Simulation summary

DFT-PBEsol predicts that Ge6Si5Sn (C2) (-1% biaxial strain in the (010) plane) has a volume of 22.0 Å3/atom.